DD-PBE0 on HSE06 geometries run on alpha-aluminum oxide, (V(Al)–Cl(O)) defect complex, charge -1, spin 1/2, about C1 symmetry, nucleus: Al with 6 O at 1.85 to 1.97 Å, 3.01 Å from the atom with the most spin finished: aluminum-27 nuclear quadrupole coupling eQV_zz/h = 1.64 MHz, Voronoi atomic spin population ρ = -0.001 electrons
r2SCAN+rVV10 run on α-cristobalite SiO2(101) with 4.9 single silanols per nm², band of the Mo-N stretch of N bonded to two C and Mo (mixed with the rock of CH3 bonded to C; skeletal bend at Mo bonded to three N and O; one mode per cell) at the reacting site after the step O-H* + Mo(NtBu)2(NMe2)2 → O-Mo(NtBu)2(NMe2)* + HNMe2, 1.6 nm² cell (remark: the product may have lower forms) finished: bond length averaged over the stretching bonds = 1.937 angstrom, bond-parallel Cartesian force constant k∥ between the two bonded atoms = 20.5 eV/Å², participation of the named motion in the band = 20 %
hybrid DFT (HSE06) run on interstitial O2 in a-InGaZnO with In:Ga:Zn = 4:1:1, void-adjacent site where it sits as triplet O2 in charge state 0, neither O bonded to a metal, EF at the CBM, relative to O2 gas (remark: a learned potential made the glass; not checked against measurements, and a related check on crystals missed; without dispersion; one site in one model) finished: energy of formation for charge state 0 = 1.26 eV, energy of formation for charge state -1 = 0.51 eV, energy of formation for charge state -2 = -0.27 eV
PBEsol (partly with r2SCAN force constants) + T-matrix and Boltzmann transport run on zinc-blende BP (space group F-43m), Cr on B's site, charge +1, 2 unpaired electrons, no free-carrier scattering (remark: the same calculation in r2SCAN missed its lab check on dopants that give free carriers; leaves out scattering by the defect's spin or reorientation; from a small supercell, whose images affect the defect strongly) finished: lattice thermal conductivity κL (300 K, 1e17 defects/cm³) = 489 W/(m·K), lattice thermal conductivity κL (300 K, 1e18 defects/cm³) = 452 W/(m·K), lattice thermal conductivity at 300 K for a defect concentration of 1 × 10¹⁹ cm⁻³ = 323 W/(m·K), κ_latt(300 K) at a defect concentration of 1×10²⁰ cm⁻³ = 147 W/(m·K), kL (300 K, defect conc. 1e21 cm⁻³) = 49.7 W/(m·K)
rev-vdW-DF2 run on the reaction Al(C2H5)3Cl* + Rh(CO)2* → Al(C2H5)2Cl* + Rh(C2H5)(CO)2* on Al/Rh-terminated RhAl(110) (remark: this method puts whole depositions too far uphill) finished: energy change of the surface reaction, each species adsorbed on its own = -0.61 eV
r2SCAN-D4/SMD//B3LYP-D4 run on cleavage of the Si–O bond by NH3 in water for the SiF3-OSiH3 cluster model of SiO2, 1 M etchant, 3 more waters treated explicitly, associative channel, distinct from the lowest-lying path found (remark: this method missed its lab check; rough, as a constrained structure stands in for a saddle) finished: overall free-energy barrier ΔG‡ (25 °C, largest climb from the reactants or any earlier minimum) = 84.7 kJ mol⁻¹
RPBE//rev-vdW-DF2 run on TiI2 + H → TiI + HI reaction with all species adsorbed on N/Ti-terminated TiN(100) (remark: the saddle is mainly another motion than the bond's breaking) finished: ΔE‡ from the separately adsorbed reactants = 2.43 eV
DFT (r2SCAN) run on 2H-aluminum nitride, Mn(Al), global-minimum configuration found for each charge state (remark: not checked against measurements) finished: lowest eigenvalue of the elastic dipole tensor in charge state 0 (positive for lattice expansion) = -0.5 eV, middle principal value of the elastic dipole tensor Pij at q = 0 (positive = expands the crystal) = 5.9 eV, largest eigenvalue of the defect force-dipole tensor at charge 0 (positive when the defect expands the lattice) = 5.9 eV
hybrid DFT (HSE06) run on diamond cubic Si (space group Fd-3m), Au on Si's site next to B on Si's site, charge +1, spin 1/2, about C3v symmetry, nucleus: Si with 4 Si at 2.35 to 2.38 Å, 6.2 Å from the atom with the most spin, mean of 3 alike (remark: sensitive to the k-mesh; the isotropic part lacks core polarization) finished: ²⁹Si principal hyperfine coupling constant (smallest in magnitude) = -6.21 MHz, ²⁹Si principal hyperfine coupling constant (intermediate in magnitude) = -6.68 MHz, largest-magnitude principal component of A(²⁹Si) = -17.4 MHz
harmonic transition-state theory on rev-vdW-DF2 run on reaction Ru(C2H5)Cp(CO)2* → Ru(C2H5)Cp(CO)* + CO* on Ru(0001) precovered with 7.5 H per nm², A = 1.59 nm² (remark: this method missed its lab check on clean surfaces' barriers; may be too fast, as any rise to the separated fragments isn't counted) finished: log10 of the forward rate constant in s⁻¹ at 200 °C = 12.7, log10 of the forward rate constant in s⁻¹ at 300 °C = 12.9, log10 of the forward rate constant in s⁻¹ at 400 °C = 13.0, log10 of the reactive sticking coefficient at 300 °C, neglecting site blocking by the layer = 0.0
rev-vdW-DF2 on r2SCAN+rVV10 geometries run on BPSG with an atomic ratio B:P:Si = 3:2:14 (modeled as Si28B6P4O75), one Ne atom (remark: not checked against measurements; the glass is a bond-switching model; in some cells the top is approximate, as no saddle converged) finished: median permeation activation energy EP (5 cells, maximum along the most favorable pathway through the glass, measured from the free gas) = 0.38 eV, median diffusion barrier over 5 cells (highest point on the lowest-barrier path through the glass, relative to the lowest-energy site) = 0.49 eV
HSE06 ΔSCF on r2SCAN+rVV10 geometries run on gaseous bis(ethylcyclopentadienyl)ruthenium (Ru(EtCp)2), Ru atom (bonded to 10 C), one molecule in free space (remark: its lab check passed, but lacked some of these elements; its calibration, in a metal, may not carry over; less sure for a transition metal in a compound) finished: vacuum-referenced Ru 3d5/2 core-level binding energy calibrated against one experimental peak = 285.49 eV
ωB97M(2)//PBE0-D3(BJ) run on the gas-phase reaction Ti(NMe2)4(PMe3) → Ti(NMe2)4 + PMe3 (remark: not checked against measurements) finished: reaction enthalpy for bond cleavage at 298 K = 22.1 kJ mol⁻¹
HSE06 on r2SCAN+rVV10 geometries run on wurtzite AlN doped with 41.7% Sc on the cation sites, (0001)-oriented film at -1% epitaxial strain, biaxial, one Al28Sc20N48 special quasirandom structure, uniform switching through the hexagonal layered (h-BN-type) phase finished: calculated electronic band gap (at the transition state) = 2.29 eV
ωB97M-V/C-PCM//B3LYP-D4 run on aqueous reaction Si(OH)2NH(SiH2NH)3 (ring cluster model of silicon nitride) + HF2⁻ with Si–N cleavage at Si(OH)2-NH, 3 additional explicit water molecules, 1 M etchant, associative mechanism (remark: this method missed its lab check) finished: free energy of the pre-reaction complex with respect to the isolated reactants at 25 °C = 16.6 kJ mol⁻¹, ΔG of TS1 for Si-F bond formation at 25 °C with respect to the separate reactants = 42.5 kJ mol⁻¹, relative Gibbs energy of intermediate 1 (adduct, 25 °C, separated reactants = 0) = 31.9 kJ mol⁻¹, ΔG‡ of TS2 (2 H transfers) measured from the separated reactants at 25 °C = 47.5 kJ mol⁻¹, Gibbs energy ΔG of the 2nd intermediate (addition complex) relative to the infinitely separated reactants at 25 °C = 23.7 kJ mol⁻¹, Int3 adduct free energy vs. free reactants (25 °C) = 26.6 kJ mol⁻¹
rev-vdW-DF2 run on gaseous In2I6 in the saturated vapor over solid In2I6, hypothetical molecular crystal isostructural with its gallium counterpart, space group P21/c, 2 formula units per primitive cell (remark: this method missed its lab check on differences between like compounds; melting and decomposition are ignored; the real compound may be bridged, and far less volatile; this functional's sublimation energies depend on the pseudopotentials) finished: equilibrium mole fraction at the temperature corresponding to a vapor pressure of 1 mmHg = 0.42
r2SCAN + Boltzmann transport with a constant relaxation time run on Y5Ru2 (space group C2/c, #15), r²SCAN geometry, b < c < a setting (remark: this method missed its lab check on Hall coefficients for a constant mean free path) finished: orientationally averaged weak-field ordinary Hall coefficient at 295 K = -11.4 ×10⁻¹⁰ m³/C
harmonic transition-state theory on RPBE//rev-vdW-DF2 run on reaction Ta((CH3)3CN)(N(CH3)2)2(NH2)* → Ta((CH3)3CN)(HN(CH3)2)(N(CH3)2)(NH)* on N-terminated ε-TaN(10-11) finished: log10 of the forward rate constant in s⁻¹ at 200 °C = 11.3, log10 of the forward rate constant in s⁻¹ at 300 °C = 11.9, log10 of the forward rate constant in s⁻¹ at 400 °C = 12.2, log10(k_−1/s⁻¹), reverse step, T = 300 °C = -0.5
B2GP-PLYP-D3(BJ)//ωB97X-D3(BJ) run on gaseous TiF2(NH3)⁻, doublet, anion of: amminedifluorotitanium finished: change in electronic energy from doublet to quartet = 0.14 eV
ωB97X-D3(BJ) run on gaseous CHF2CN, name: difluoroacetonitrile finished: net charge on each F atom from Hirshfeld population analysis = -0.07 e, stockholder (Hirshfeld) charge on the CH group = 0.26 e, charge from Hirshfeld population analysis on the C atom with no H attached = 0.07 e, net Hirshfeld charge on the N atom = -0.18 e
PBEsol with a finer k-mesh on r2SCAN+rVV10 geometries run on MFM capacitor at V = 0 (film: Pca21 HfO2 (001), both electrodes: Hf (0001)), t = 8 cation layers, hcp Hf strained to film, monodomain, abrupt interfaces, P = 0 for cubic fluorite (remark: the same calculation in r2SCAN+rVV10 missed its lab check; the electrode is strained by up to 5.6%; includes any change in the interface's bonding) finished: ΔφBn on switching P from pointing toward the electrode to pointing away from it = -0.43 eV
r2SCAN+rVV10//rev-vdW-DF2 run on the reaction SiHF2* → SiHF* + F* on Co/Si-terminated CoSi(100) (remark: not checked against measurements; the slab's lower magnetic state isn't used) finished: energy change of the surface reaction, each species adsorbed on its own = 0.58 eV
B3LYP-D4/C-PCM run on first intermediate in the aqueous cleavage of the Si-N bond of SiF3-NHSiH3 (a cluster model of silicon nitride) by H3PO4 with H3O⁺, 3 further explicit waters, etchant at 1 mol/L, its parts already together, associative path; at this point: adduct finished: d(Si–N) for the bond to the leaving group = 1.702 angstrom, new Si–O bond length = 1.832 angstrom, angle between the newly formed bond and the leaving-group bond = 89 °
r2SCAN+rVV10//rev-vdW-DF2 run on cleavage of adsorbed CH2CHC into adsorbed CHCHC and one H adatom on the Si-terminated (021) face of TiSi2 in the C49 structure (lattice constants ordered a < c < b) (remark: the same calculation in rev-vdW-DF2 missed its lab check) finished: activation barrier relative to the adsorbed reactant = 1.01 eV
harmonic transition-state theory on RPBE//rev-vdW-DF2 run on conversion of adsorbed IrF5 and adsorbed AlH3F into adsorbed IrHF5 and adsorbed AlH2F on Al/Ir-terminated IrAl(110) (remark: a bond is so stretched that an adsorbate may be little more than its pieces; only an estimate, as no saddle converged) finished: log10 of the reverse rate coefficient in s⁻¹ per surface site at 300 °C, for unit coverages of the reacting species = 6.0
rev-vdW-DF2 run on CH2CH adsorbate on TaSi2(10-12), Si-terminated finished: net QTAIM charge on the adsorbate = -1.25 e, work function shift on adsorption at 1 adsorbate per 1.53 nm² = -0.30 eV, highest unscaled harmonic adsorbate frequency ω_max = 3043 cm-1
ωB97M-V//ωB97X-D3(BJ) run on the gas-phase oxidative addition Ru(CO)4 + CH3OH → RuH(CH3O)(CO)4 (remark: this method missed its lab check on transition metals' reaction enthalpies) finished: ΔH_rxn at 298 K = -48.0 kJ mol⁻¹, molar Gibbs energy change on reaction at 100 °C and a pressure of 1 bar = 15.2 kJ mol⁻¹, molar Gibbs energy change on reaction at 200 °C and a pressure of 1 bar = 32.6 kJ mol⁻¹, molar Gibbs energy change on reaction at 300 °C and a pressure of 1 bar = 49.9 kJ mol⁻¹, molar Gibbs energy change on reaction at 400 °C and a pressure of 1 bar = 67.1 kJ mol⁻¹
r2SCAN+rVV10 run on a shorted capacitor of polar (Pca21) Hf0.5Zr0.5O2 (111) between Si-ended CoSi2(111) electrodes, 6 cation planes thick, ordered alloy, fluorite-type CoSi2 strained to fit the film, abrupt single-domain model, polarization counted from cubic fluorite, at the interface that the polarization points away from (remark: not checked against measurements) finished: number of contacts from film Zr to electrode Co, normalized by interface area = 4.4 per nm², shortest distance from a film zirconium atom to an electrode cobalt atom = 3.26 angstrom, average Zr(film)–Co(electrode) contact distance = 3.41 angstrom
a collision-limit estimate on CCSD(T)//PBE0-D3(BJ) run on gas-phase reaction Rh(hfac)(C2H4)2 → Rh(hfac)(C2H4) + C2H4, hfac: hexafluoroacetylacetonato (remark: not checked against measurements) finished: maximum possible log10 k∞ at 200 °C, k∞ in s⁻¹ = -1.5, maximum possible log10 k∞ at 300 °C, k∞ in s⁻¹ = 2.1, maximum possible log10 k∞ at 400 °C, k∞ in s⁻¹ = 4.6
DFT (PBEsol) run on Ru substituting for Al at the metastable form of the coincidence interface of RuAl(110) with O-terminated α-quartz SiO2(0001), one antisite atom per 1.26 nm², matched at 10:6 surface cells, rotated by 0°, SiO2 strained by 1.1% and -1% (remark: the same calculation in r2SCAN missed its lab check; an idealized interface, with no sites tried inside the SiO2; the partner has distorted; the clean interface may be only metastable; the interface was relaxed in a higher electronic state; the conductor would break within itself first; the fracture surfaces are metastable; the bare oxygen-rich face may have a lower form) finished: negative of the Rice–Wang embrittling potency for an antisite atom on the RuAl fracture surface = 0.22 eV
scalar-relativistic r2SCAN run on pair of neutral V and Zr atoms in vacuum, most stable electronic state found finished: excitation energy from the lowest to the next electron configuration found at 1.5 Å = 0.01 eV, excitation energy from the lowest to the next electron configuration found at 1.6 Å = 0.43 eV, excitation energy from the lowest to the next electron configuration found at 1.8 Å = 0.51 eV, excitation energy from the lowest to the next electron configuration found at 2 Å = 0.25 eV
r2SCAN-D4//PBE0-D3(BJ) run on gas-phase reaction ZrCp2(OEt)2 → ZrCp2(OEt) + OEt (remark: not checked against measurements) finished: reaction enthalpy for bond cleavage at 298 K = 375.8 kJ mol⁻¹